| formula | functional | remark | result |
|---|---|---|---|
| tetragonal TaAs(103) with a tetragonal NbAs(103) overlayer | r2SCAN+rVV10 | - | work per unit area to separate the interface into two free surfaces 2.17 J/m^2; shortest interatomic distance across the interface 2.65 Å; contact potential difference Φ(NbAs) − Φ(TaAs) 0.0301 eV |
| tetragonal BaSrTi2O6(110) [perovskite (100)] with a fcc Cu(100) overlayer | r2SCAN+rVV10 | this method failed a lab check: work of separation | work per unit area to separate the interface into two free surfaces 1.36 J/m^2 |
| cubic ZnS(110) with a cubic BeS(110) overlayer | r2SCAN+rVV10 | - | work per unit area to separate the interface into two free surfaces 0.187 J/m^2; shortest interatomic distance across the interface 3.32 Å; interface dipole barrier -0.0833 eV |
| MoSe2/ZrSe2 heterobilayer | r2SCAN+rVV10 with HSE06 band edges | this method failed a lab check: barrier for holes | valence band step from MoSe2 to ZrSe2 -0.332 eV |
| α-CaF2(110) with a cubic pyrochlore Ca2Ta2O7(110) overlayer | r2SCAN+rVV10 | - | work per unit area to separate the interface into two free surfaces 1.02 J/m^2; shortest interatomic distance across the interface 2.06 Å; interface dipole barrier 1.33 eV |
| Fm-3m ZrN(100) on P41212 TeO2(101) | r2SCAN+rVV10 | this method failed a lab check: work of separation | work per unit area to separate the interface into two free surfaces 2.29 J/m^2 |
| P-3m1 Ta2C(0001) on Pnma LaGaO3(110) | r2SCAN+rVV10 | this method failed a lab check: work of separation | work per unit area to separate the interface into two free surfaces 2.73 J/m^2 |
| tetragonal LaOF(100) on cubic BaSnO3(110), lattice match 2 | r2SCAN+rVV10 with HSE06 band edges | - | valence band step from BaSnO3 to LaOF 0.490 eV; conduction band step from BaSnO3 to LaOF 4.30 eV |
| Au(001)/baddeleyite-structured HfO2(001) | r2SCAN+rVV10 | - | separation between the metal and substrate slabs 2.05 Å |
| I4/mmm Pr2O2Te(101) on P-3m1 AgScSe2(0001), fit 2 | r2SCAN+rVV10 | - | work per unit area to separate the interface into two free surfaces 1.63 J/m^2; shortest interatomic distance across the interface 2.40 Å; interface dipole barrier -1.32 eV |
| tetragonal ZnF2(110) on SiC(110) [F-43m] | r2SCAN+rVV10 with HSE06 band edges | - | valence band step from SiC to ZnF2 -4.28 eV; conduction band step from SiC to ZnF2 -0.347 eV |
| Fm-3m GdSb(100) on Fddd BaAu2P4(001) | r2SCAN+rVV10 | - | shortest interatomic distance across the interface 2.60 Å |